Simulation summary

r²SCAN predicts that TiNbCN (I-4m2) has a density of states within about 0.4 eV of the Fermi energy of 0.330 states/eV per atom.

MS2 predicts that a neutral Se vacancy (site 2 of 2) in Cd4Mg2S3Se3 (P-3m1) (36-atom cell) (remark: doubtful: the average over energy may be far from the value at the Fermi level itself, and can even change the other way) has a density of states within about 0.4 eV of the Fermi energy of 0.073 states/eV per atom.

PBE predicts that trigonal Al7Co4Cu3 (P3m1, No. 156) has a density of states within about 0.4 eV of the Fermi energy of 0.633 states/eV per atom, a spin polarization near the Fermi level of -30.77 % and a largest local magnetic moment (spin contribution) of 1.182 μ_B.

PW91 predicts that rhombohedral ordered In0.5Ga0.5Te (R-3m, No. 166) (remark: doubtful) has a density of states within about 0.4 eV of the Fermi energy of 0.371 states/eV per atom.

PBEsol gives orthorhombic AuCu5Sn2 (Amm2, No. 38) a density of states within about 0.4 eV of the Fermi energy of 0.269 states/eV per atom.

PBE predicts that the point defect Va_Co^0 in delafossite CoO2Pd (R-3m, No. 166) (28-atom simulation cell) has a density of states within about 0.4 eV of the Fermi energy of 0.535 states/eV per atom, a spin polarization near the Fermi level of -15.93 %, a total spin moment per cell of 2.232 μ_B and a largest local magnetic moment (spin contribution) of 0.205 μ_B.

LDA gives a neutral Sn vacancy (site 3 of 3) in CuSnO2 (Pm) (24-atom cell) a density of states within about 0.4 eV of the Fermi energy of 0.424 states/eV per atom.

PBEsol gives the point defect Va_Al^0 (next to 6 Al and 6 Ni) in trigonal Al3Ni2Ti (P-3m1, No. 164) (24-atom simulation cell) a density of states within about 0.4 eV of the Fermi energy of 0.765 states/eV per atom.